Computed values

(100) ScF₃ at the fivefold site, ligand transfer F* + TiCl4 → Cl* + TiFCl3, which hands Cl to a top Sc atom (originally bonded to 5 F; already with 1 Cl in place of as many F), cell area 1.62 nm²; RPBE//r²SCAN+rVV10 (remark: not checked against measurements; other bonds change too); reaction energy from the separated reactants to the separated products 0.09 eV
AlH(CH₃)Cl(a) → AlH(CH₃)(a) + Cl(a) on the Al-terminated (100) face of NiAl; RPBE//rev-vdW-DF2 (remark: this method puts whole depositions too far uphill); energy change of the surface reaction, each species adsorbed on its own -0.35 eV
reaction HfCp2* → Hf(Cp)* + (Cp)* on Si-terminated HfSi(210) (axes b < c < a); optB88-vdW//rev-vdW-DF2 (remark: this method puts whole depositions too far uphill); energy change of the surface reaction, each species adsorbed on its own -0.29 eV
O elimination from adsorbed IrO(cod), giving Ir(cod)* and O*, on Ir(100), cod: 1,5-cyclooctadiene; optB88-vdW//rev-vdW-DF2 (remark: this method puts whole depositions too far uphill); energy change of the surface reaction, each species adsorbed on its own -0.46 eV
HCOOH* → HCOO* + H* on Rh(111) at a MeCp precoverage of 1.9 nm⁻², A = 1.57 nm²; RPBE//rev-vdW-DF2 (remark: not checked against measurements); energy change of the surface reaction, each species adsorbed on its own -0.53 eV
Zr(C₂H₅)Cl₃(ads) → Zr(C₂H₄)Cl₃(ads) + H(ads) on Al-terminated D023-ZrAl₃(110); rev-vdW-DF2 (remark: this method puts whole depositions too far uphill); energy change of the surface reaction, each species adsorbed on its own -0.02 eV
Si₃₀C₁₀O₅₅H₃₀ supercell representing OSG (SiCOH) with 1 terminal methyl per 3 Si, reaction Si-O + HBr → Si-Br + H-O of one molecule with one Si-O bond, for one representative 1.63 Å Si–O bond, attacked Si coordinated by 3 O and 1 C, leaving O by 2 Si, Si–O–Si angle 144°; PBE0-D3(BJ) on r²SCAN+rVV10 geometries (remark: the same calculation in r2SCAN+rVV10 missed its lab check on reaction energies; the glass is a bond-switching model; the attacked bond doesn't fully break); energy change on reaction, starting from the free gas and the gas-free glass (negative when favoured) 1.07 eV
otherwise clean InP(111)A (2×2), reaction C2H5* + H* → C2H6(g) (recombinative desorption) at two bonded surface atoms (In-C2H5 and P-H), surface supercell of 1.80 nm²; RPBE//r²SCAN+rVV10 (remark: not checked against measurements); reaction energy ΔEr to the isolated products -0.76 eV; energy change of reaction up to the adsorbed products -0.61 eV; energy of desorption of the gaseous product -0.15 eV
Ge(001) 2×1 surface without co-adsorbates, reaction F* + H* → HF(g) (recombinative desorption) at the two atoms of one dimer (Ge-F and Ge-H), surface supercell of 2.56 nm²; r²SCAN+rVV10 (remark: not checked against measurements); reaction energy ΔEr to the isolated products 1.63 eV; energy change of reaction up to the adsorbed products 1.34 eV; energy of desorption of the gaseous product 0.29 eV
amorphous C₉₆H₅₄ (a-C:H, [H] = 36 at.%), reaction C=C + NH3 → C(NH2)-CH of one molecule with one C=C bond, lowest located in a site search for this bond type; r²SCAN+rVV10 (remark: this method missed its lab check on reaction energies; the glass is a bond-switching model); energy change on reaction, starting from the free gas and the gas-free glass (negative when favoured) -1.06 eV
hydroxylated β-Ga2O3(010), with 5.8 terminal OH and 5.8 bridging OH per nm², reaction O-H* + In(acac)3 → O-In(acac)2* + Hacac (first ligand exchange), 1.37 nm² cell; rev-vdW-DF2//r²SCAN+rVV10 (remark: not checked against measurements); reaction energy from separated reactants to separated products -0.76 eV; reaction energy at the most stable site found, from separated reactants to separated products -0.98 eV; E_rxn with the gaseous product still adsorbed, relative to the separated reactants -1.32 eV; energy of desorption of the gaseous product 0.56 eV
(100)-oriented LiF surface, ligand transfer F* + Htfac → tfac* + HF (tfac = trifluoroacetylacetonate), which hands tfac to a top Li atom (originally bonded to 5 F), cell area 1.18 nm²; rev-vdW-DF2//r²SCAN+rVV10 (remark: not checked against measurements; the ligand ends on another atom); reaction energy from the separated reactants to the separated products 0.91 eV